DFT results

K3VO4 in Imm2 / DFT-r2SCAN / electron effective mass: 0.70 electron masses
Cd4PbS5 in R3m / TASK (remark: doubtful) / electron effective mass: 0.38 electron masses